Task: estimate the HSE06 result for Cd6SSe4Te (P3m1).
Answer: calculated minimum vertical band gap 0.873 eV

Q: What does PET-OMat-S (machine-learned potential) give for NbAu3 (P63/mmc) (remark: without LO-TO splitting)?
A: The highest-frequency Γ mode without LO–TO splitting is 168 cm^-1.

Q: What does WC give for ZnGa3 (I4/mmm)?
A: The density of electronic states g(E) within roughly 0.2 eV on either side of the Fermi level is 0.367 states/eV per atom and the average electron speed at the Fermi level is 14.63 10⁵ m/s.

Q: What does WC give for full-Heusler VRu2Si (at 5 GPa) (remark: not the ground state)?
A: The density of electronic states g(E) within roughly 0.2 eV on either side of the Fermi level is 0.791 states/eV per atom, the average electron speed at the Fermi level is 2.083 10⁵ m/s, the DOS spin polarization near EF is 72.64 % and the largest single-site spin moment (m_max) is 0.768 μ_B.

Task: estimate the MS-B86bl result for ZrGa2In (P4/mmm).
Answer: density of electronic states g(E) within roughly 0.2 eV on either side of the Fermi level 0.442 states/eV per atom

Task: estimate the LDA result for Sr2CdH6 (Fm-3m).
Answer: formation energy from the elements -0.4 eV atom⁻¹

Task: estimate the M06-SX result for Ga4NPSbAs (I-4).
Answer: V/N 20 Å3/atom

Q: What does PBEsol+DMFT give for ZrRhP (F-43m)?
A: The largest paramagnetic-state d-shell local moment at long times is 0.049 μ_B and the largest unscreened (instantaneous) d-shell local moment is 1.197 μ_B.

Task: estimate the BEEF-vdW result for Hf3SnH (Pm-3m) (remark: without LO-TO splitting).
Answer: highest-frequency Γ mode without LO–TO splitting 825 cm^-1

Q: What does HSE06 give for B5N3Sb2 (Imm2) (remark: doubtful: it includes the strain energy of another functional's geometry)?
A: The formation energy from the elements is 0.0 eV atom⁻¹.

Q: What does r2SCAN+SOC give for V4GaGeC2 (P-6m2)?
A: The formation energy from the elements is -0.6 eV atom⁻¹.

Q: What does rev-vdW-DF2 give for ordered YSn0.5Ge0.5 (Pm)?
A: The V/N is 25 Å3/atom.

Q: What does r2SCAN give for KGeSb (P3m1)?
A: The lowest zone-centre optic mode frequency (negative when imaginary) is 88.36 cm^-1, the directionally averaged lattice thermal conductivity κL at 300 K is 3.115 W m-1 K-1, the phonon thermal conductivity κph in the plane normal to c at 300 K is 3.495 W m-1 K-1, the c-axis lattice thermal conductivity at 300 K is 2.355 W m-1 K-1 and the average lattice thermal conductivity of the isotopically pure crystal at 300 K is 3.164 W m-1 K-1.

Task: estimate the HSE06 result for YGaH6 (R-3m) (+1% biaxial strain in the (0001) plane).
Answer: density of electronic states g(E) within roughly 0.2 eV on either side of the Fermi level 0.045 states/eV per atom, strain energy Es 0.903 meV/atom and mean biaxial stress (tension positive) 1.700 GPa

Task: estimate the PBEsol result for dihafnium silicide (I4/mcm) (-2% uniaxial strain along [110]).
Answer: density of electronic states g(E) within roughly 0.2 eV on either side of the Fermi level 0.433 states/eV per atom, strain energy Es 5.533 meV/atom and uniaxial stress σ (positive in tension) -4.857 GPa

Q: What does DD-RSH-CAM give for Ba2ZrTiN4 (P4mm) (+1.2% biaxial strain in the (001) plane)?
A: The calculated band-gap energy is 2.4 eV.

Q: What does WC give for ZrTiSi (I4/mmm) (-1.2% biaxial strain in the (001) plane)?
A: The density of electronic states g(E) within roughly 0.2 eV on either side of the Fermi level is 0.876 states/eV per atom.

Q: What does SCAN0 give for InAl4P3Sb2 (R3m)?
A: The calculated minimum vertical band gap is 2.034 eV.

Q: What does r2SCAN give for HfZrTi4 (Immm)?
A: The V/N is 19 Å3/atom.

Task: estimate the GAM result for ScAl2N3 (I-4m2) (-2.25% uniaxial strain along [100], other dimensions held).
Answer: strain energy Es 6.547 meV/atom and uniaxial stress σ (positive in tension) -7.620 GPa

Task: estimate the BEEF-vdW result for YNi2Si2 (I4/mmm).
Answer: density of electronic states g(E) within roughly 0.2 eV on either side of the Fermi level 0.625 states/eV per atom

Q: What does PBEsol give for Hg6S3SeTe2 (P3m1) (remark: without LO-TO splitting)?
A: The highest-frequency Γ mode without LO–TO splitting is 267 cm^-1.

Q: What does r2SCAN give for Hf2V3Cu (R-3m)?
A: The density of electronic states g(E) within roughly 0.2 eV on either side of the Fermi level is 1.018 states/eV per atom, the directionally averaged bare plasma frequency is 3.684 eV, the ωp (basal plane) is 3.745 eV, the Drude plasma frequency for light polarized along c is 3.558 eV, the direction-averaged ρλ is 10.79 10⁻¹⁶ Ω m² and the ab-plane ρ × λ is 10.40 10⁻¹⁶ Ω m².

Task: estimate the MGGAC result for xenon dibromide (I4/mmm) (remark: doubtful).
Answer: hole effective mass (harmonic mean over directions) 5.276 mₑ

Q: What does PET-OMat-S (machine-learned potential) give for LaZrGe (P4/nmm)?
A: The elastic tensor component C44 is 11.83 GPa, the Voigt-Reuss-Hill Poisson ratio ν_VRH is 0.350, the polycrystalline longitudinal sound velocity is 3.502 km s⁻¹, the polycrystalline shear wave velocity is 1.681 km s⁻¹ and the ΘD (elastic) is 190.3 K.

Q: What does PBEsol give for BaSrCdTeO6 (Cm)?
A: The lowest zone-centre optic mode frequency (negative when imaginary) is 31.52 cm^-1, the one-third of the trace of the high-frequency dielectric tensor is 4.548 and the orientationally averaged refractive index in the long-wavelength limit is 2.132.

Task: estimate the PET-OMAD-S (machine-learned potential) result for NaAsSe2 (R3m).
Answer: bulk elastic modulus 42 GPa

Task: estimate the r2SCAN result for NaSr2AgCl6 (R3).
Answer: V/N 28 Å3/atom

Task: estimate the PBEsol result for Mg2CdZnS4 (R3m) (remark: without LO-TO splitting).
Answer: highest-frequency Γ mode without LO–TO splitting 369 cm^-1

Q: What does r2SCAN+D3(BJ) give for PtSSe (C2/m) (+1.2% biaxial strain in the (100) plane)?
A: The lowest zone-centre optic mode frequency (negative when imaginary) is 99.96 cm^-1.

Q: What does r2SCAN+rVV10 give for Cu2FeCl4 (I-42m)?
A: The hole effective mass (harmonic mean over directions) is 2.870 mₑ and the largest single-site spin moment (m_max) is 3.426 μ_B.

Task: estimate the PBEsol result for TiMo5Ge2 (P-4m2).
Answer: lowest zone-centre optic mode frequency (negative when imaginary) 146.3 cm^-1, phonon-limited in-plane resistivity ρab at 300 K 23.32 uOhm cm, c-axis resistivity due to electron-phonon scattering at 300 K 32.88 uOhm cm, EPC constant λ 0.438 and mean free path le of conduction electrons at 300 K 5.304 nm